DFT results

Task: estimate the RPBE result for a single copper adatom on copper (111) with magnesium on a quarter of the top-layer lattice sites (remark: not checked against measurements; the added element's arrangement is assumed).
Answer: minimum activation energy for surface diffusion by hopping 0.503 eV and energy barrier for the exchange mechanism with a surface atom 0.644 eV

Task: estimate the DFT (PBEsol) result for a single Mo adatom on W(110) with Pt in a quarter of its top layer (remark: not checked against measurements; the added element's arrangement is assumed).
Answer: minimum activation energy for surface diffusion by hopping 1.239 eV and energy barrier for the exchange mechanism with a surface atom 1.154 eV

Q: What does DFT (PBEsol) give for an isolated Ir adatom on Ru(0001) under 3% biaxial compressive strain (remark: not checked against measurements)?
A: The minimum activation energy for surface diffusion by hopping is 0.397 eV.

Task: estimate the HSE06//r²SCAN+rVV10 result for a single copper adatom on the hydrogen-terminated (111) surface of silicon (one hydrogen atom per top-layer atom) (remark: the same calculation in r2SCAN+rVV10 missed its lab check on barriers; the adatom is metastable, as it's lower once it enters or rearranges the surface; the program warned about an electronic state).
Answer: minimum activation energy for surface diffusion by hopping 0.050 eV

Q: What does RPBE give for a Cu monomer on Rh(110) (remark: the same calculation in r2SCAN+rVV10 missed its lab check on barriers)?
A: The minimum activation energy for surface diffusion by hopping is 0.451 eV, the surface migration energy by the hopping mechanism, second easiest direction is 1.010 eV and the energy barrier for the exchange mechanism with a surface atom is 0.911 eV.

Task: estimate the RPBE result for a Ru adatom on bare RuAl(110) (remark: the same calculation in r2SCAN+rVV10 missed its lab check on barriers; functionals disagree on its spin).
Answer: minimum activation energy for surface diffusion by hopping 0.713 eV

Q: What does r²SCAN+rVV10 give for a single Cl adatom on Ni(111) (remark: this method missed its lab check on barriers)?
A: The minimum activation energy for surface diffusion by hopping is 0.183 eV.

Task: estimate the r²SCAN+rVV10 result for a single Ru adatom on Ta(110) under 3% of biaxial compression (remark: not checked against measurements).
Answer: minimum activation energy for surface diffusion by hopping 0.634 eV

Task: estimate the DFT (PBEsol) result for a Cu monomer on Al(100) (remark: the same calculation in r2SCAN+rVV10 missed its lab check on barriers).
Answer: minimum activation energy for surface diffusion by hopping 1.128 eV and energy barrier for the exchange mechanism with a surface atom 0.339 eV

Q: What does r²SCAN+rVV10 give for a single Cu adatom on Co(0001) with 0.25 ML Zr substituted into the top layer (remark: not checked against measurements; the added element's arrangement is assumed)?
A: The minimum activation energy for surface diffusion by hopping is 0.743 eV.

Task: estimate the DFT (PBEsol) result for an isolated Ir adatom on Ti(0001) under 3% biaxial tensile strain (remark: not checked against measurements).
Answer: minimum activation energy for surface diffusion by hopping 0.343 eV and energy barrier for the exchange mechanism with a surface atom 0.910 eV

Task: estimate the DFT (PBEsol) result for a W monomer on Mo(100) (remark: the same calculation in r2SCAN+rVV10 missed its lab check on barriers).
Answer: minimum activation energy for surface diffusion by hopping 2.383 eV and energy barrier for the exchange mechanism with a surface atom 1.515 eV

Task: estimate the r²SCAN+rVV10 result for a single Fe adatom on monolayer MoS2 (remark: this method missed its lab check on barriers).
Answer: minimum activation energy for surface diffusion by hopping 0.775 eV

Task: estimate the rev-vdW-DF2 result for Cu (isolated adatom) on TaN (cubic phase, bare (100) surface, distorted) (remark: the same calculation in r2SCAN+rVV10 missed its lab check on barriers; the saddle is unconfirmed; a soft, vacancy-free slab, unlike the real crystal).
Answer: minimum activation energy for surface diffusion by hopping 0.086 eV

Task: estimate the rev-vdW-DF2 result for an O adatom on bare GaN(10-10) (remark: the same calculation in r2SCAN+rVV10 missed its lab check on barriers; the program warned about an electronic state).
Answer: minimum activation energy for surface diffusion by hopping 1.130 eV

Q: What does r²SCAN+rVV10 give for a single Co adatom on unpassivated Ti-terminated TiN(111) (remark: this method missed its lab check on barriers; functionals disagree on its spin; the slab's magnetism may be an artefact)?
A: The minimum activation energy for surface diffusion by hopping is 0.120 eV.